DFT results

[HSE06] zinc-blende GaP (F-43m), P on Ga's site, in its lowest form at each charge (remark: not checked against measurements): (0/+1) thermodynamic transition level above the valence band edge = 1.22 eV, pressure coefficient of the (+1/0) transition level relative to the valence band maximum = -11 meV/GPa, pressure coefficient of the depth of the (+1/0) charge transition level below the conduction band edge = -10 meV/GPa